| formula | symmetry | system | observed | functional | remark | result |
|---|---|---|---|---|---|---|
| Cu2TcI6 | No. 148 | - | - | r²SCAN+rVV10 | - | mass density 5.74 g/cc; ΔE vs. competing phases 26 meV/atom; cohesive energy of the solid 2.81 eV/atom |
| Mn2As2O7 | No. 162 | - | - | r²SCAN+U | - | mass density 3.84 g/cc |
| K2NaP | No. 194 | - | - | hybrid DFT (HSE06) | - | theoretical direct band gap 1.03 eV |
| NiVF4 | No. 65 | - | - | DFT (r2SCAN) | - | atomic volume 11.7 Å³ per atom |
| CsAuCl2 | No. 194 | - | - | HSEsol | - | theoretical E_gap 5.01 eV |
| K3Co4F13 | No. 139 | - | - | DFT (r2SCAN) | - | mass density 3.94 g/cc; ΔE vs. competing phases 46 meV/atom; cohesive energy of the solid 4.12 eV/atom |
| Cu3TiCl6 | No. 157 | - | - | r²SCAN+U+rVV10 | - | largest local moment 0.85 μ_B; Js 0.00 T; min(E_non-FM) − EFM -2 meV per magnetic atom |
| AgBi2O2Cl3 | No. 129 | - | - | r²SCAN+rVV10 | - | net magnetic moment μ 0.00 μB/atom |
| Tl2Sn2S3 | No. 15 | - | Tl2Sn2S3 (monoclinic): density = 6.54 g/cm³ | r²SCAN+rVV10 | - | mass density 6.44 g/cc; ΔE vs. competing phases -9 meV/atom; cohesive energy of the solid 3.47 eV/atom |
| LiMg2PS | P3m1 | - | - | DFT (r2SCAN) | - | atomic volume 18.0 Å³ per atom |
| KNaTa2O6 | No. 225 | - | - | r²SCANh | - | theoretical E_gap 3.52 eV |
| RbFePdF6 | No. 216 | - | - | r²SCAN+U | - | mass density 4.33 g/cc; ΔE vs. competing phases 11 meV/atom |
| Ca2MgN2 | No. 139 | - | - | hybrid DFT (HSE06) | - | theoretical direct band gap 0.39 eV |
| FeAsO4 | No. 63 | - | - | PBEsol+U | - | phonon frequency with the largest IR intensity 658 cm⁻¹; maximum IR mode intensity 1139 km/mol per formula unit; summed intensity of all IR-active modes per unit volume 78.93 km/mol per Å³; IR intensity ratio I_max/ΣI 21 %; ω_max(Γ) without LO-TO splitting 852 cm⁻¹ |
| Ba2IrTaS6 | No. 164 | - | - | hybrid DFT (HSE06) | - | theoretical E_gap 1.71 eV |
| Rb2K3PuCl8 | No. 12 | - | - | r²SCAN+rVV10 | the magnetic order is undecided | net magnetic moment μ 0.36 μB/atom |
| KTa2Se6 | No. 12 | - | - | DFT (r2SCAN) | - | atomic volume 27.2 Å³ per atom |
| LiBa4Sb3O12 | No. 229 | - | - | DFT (r2SCAN) | - | mass density 6.61 g/cc; ΔE vs. competing phases -41 meV/atom; cohesive energy of the solid 4.95 eV/atom |
| Ca2Co3Fe2O10 | P1 | - | - | DFT (r2SCAN) | - | formation energy -1.88 eV/atom |
| Mg2AsI | No. 166 | - | - | DFT (r2SCAN) | - | atomic volume 25.1 Å³ per atom |
| LuRh3C | No. 221 | - | - | DFT (r2SCAN) | - | atomic volume 14.0 Å³ per atom |
| ZrNI | No. 14 | - | - | r²SCAN+rVV10 | - | atomic volume 24.4 Å³ per atom |
| NaTaO3 | R-3 | no spin | NaTaO3 (perovskite type, Pnma): density = 7.119 g/cm³ (X-ray cell volume) | DFT (r2SCAN) | - | mass density 6.52 g/cc; cohesive energy of the solid 6.38 eV/atom |
| KNaSi2O5 | No. 4 | - | - | DFT (r2SCAN) | - | net magnetic moment μ 0.00 μB/atom |
| HoScO2Br2 | No. 38 | - | - | r²SCAN+rVV10 | - | formation energy -3.17 eV/atom |
| Pt5CdAs | No. 123 | - | - | DFT (r2SCAN) | - | formation energy -0.30 eV/atom |
| Li2AgLuCl6 | No. 163 | - | - | hybrid DFT (HSE06) | - | theoretical E_gap 5.41 eV |
| LiBe5H11 | No. 20 | - | - | DFT (r2SCAN) | - | theoretical direct band gap 5.62 eV |
| NaFeGe2O6 pyroxene | - | - | - | r²SCAN+U | - | net magnetic moment μ 0.00 μB/atom |
| Ba3ThPo2O9 | No. 164 | - | - | hybrid DFT (HSE06) | - | net magnetic moment μ 0.00 μB/atom |
| La6AsTe2 | No. 189 | - | - | DFT-PBE | - | mass density 6.78 g/cc; ΔE vs. competing phases 65 meV/atom; cohesive energy of the solid 4.68 eV/atom; electronic density of states at the Fermi level N(EF) 1.10 per eV per atom |
| CuFe2O3 | No. 160 | - | - | r²SCAN+U | - | atomic volume 11.2 Å³ per atom |